DFT results

Formula, Case, Theory, Remark, log10 of the reactive sticking probability at 300 °C
reaction MoH2Cp2* → MoH2(cyclo[CCHCHCHCH])(Cp)* + H* on Si-terminated tetragonal MoSi2(112) precovered with 15.7 Si per nm², 1.65 nm² cell, harmonic transition-state theory on optB88-vdW//rev-vdW-DF2, "the same calculation in rev-vdW-DF2 missed its lab check on clean surfaces' barriers; the barrier may be far too high, as the path may not begin at the reactant's lowest pose; the surface itself rearranges; the layer rearranges into a lower form than its reference; the search may have missed a lower arrangement of the layer; the layer is metastable; may be too fast, as any rise to the separated fragments isn't counted", -4.2